First-principles data

r2SCAN predicts that the (0001) rhombohedral Mo<sub>5</sub>Ti<sub>2</sub> surface (R-3m) (19.1 Å slab) has a mean NN distance of 2.621 Å, an extent of the slab's atomic coordinates along the surface normal of 17.59 Å and a shortest nearest-neighbor distance of 2.420 Å.
PBEsol predicts that a (11-20) film of MgZnIn (about 9 Å thick, with Tl for the outermost In) has a mean NN distance of 2.833 Å, a thickness t measured between outermost atomic centres of 8.371 Å and a distance from a substituted site to the nearest host atom in the film of 2.872 Å.
r2SCAN predicts that the (001) monoclinic TaTiO<sub>4</sub> surface (P2/c) (10.0 Å slab) has a mean NN distance of 1.916 Å, an extent of the slab's atomic coordinates along the surface normal of 9.192 Å and a shortest nearest-neighbor distance of 1.854 Å.
r2SCAN predicts that the (110) tetragonal GaNbHf<sub>2</sub> surface (P4/mmm) (4.9 Å slab) has a mean NN distance of 2.785 Å, an extent of the slab's atomic coordinates along the surface normal of 2.649 Å and a shortest nearest-neighbor distance of 2.744 Å.
PBEsol predicts that a (11-20) surface slab of ZnIrLa (approx. thickness 11 Å, Pt instead of the outermost Ir) has a mean NN distance of 2.658 Å, a thickness t measured between outermost atomic centres of 9.011 Å and a distance from a substituted site to the nearest host atom in the film of 2.455 Å.
HSE06 gives the (010) monoclinic BiScSe<sub>3</sub> surface (P2<sub>1</sub>/m) (7.9 Å slab) a mean NN distance of 2.596 Å, an extent of the slab's atomic coordinates along the surface normal of 7.120 Å and a shortest nearest-neighbor distance of 2.532 Å.
PBEsol predicts that the (100) surface of BaWFeP2 (I-4m2) (5.8 Å film) has a mean NN distance of 2.490 Å, an extent of the slab's atomic coordinates along the surface normal of 4.310 Å and a shortest nearest-neighbor distance of 2.247 Å.
r2SCAN predicts that the (100) surface of Sr2Ag2NiO2Se2 (I4/mmm) (5.9 Å film) has a mean NN distance of 2.387 Å, an extent of the slab's atomic coordinates along the surface normal of 4.784 Å and a shortest nearest-neighbor distance of 1.966 Å.
HSE06 predicts that a 2D sheet of Ti<sub>2</sub>ZrHfSe<sub>8</sub> has a mean NN distance of 2.583 Å, a thickness t measured between outermost atomic centres of 3.109 Å, a unit-cell parameter a of 7.329 Å, a b-axis lattice constant of 12.70 Å, an avg. distance from Hf to its 6 NNs of 2.648 Å and an avg. distance from Zr to its 6 NNs of 2.667 Å.
HSE06 gives the (010) orthorhombic SrLiAs surface (Pnma) (11.2 Å slab) a mean NN distance of 2.776 Å, an extent of the slab's atomic coordinates along the surface normal of 10.93 Å and a shortest nearest-neighbor distance of 2.582 Å.
r2SCAN gives the (110) tetragonal Pd<sub>2</sub>ScLa surface (P4/mmm) (7.2 Å slab) a mean NN distance of 2.819 Å, an extent of the slab's atomic coordinates along the surface normal of 5.430 Å and a shortest nearest-neighbor distance of 2.682 Å.
r2SCAN gives the (10-10) surface of Y3PtPd2In3 (P-62m) (19.7 Å film) a mean NN distance of 2.848 Å, an extent of the slab's atomic coordinates along the surface normal of 18.11 Å and a shortest nearest-neighbor distance of 2.774 Å.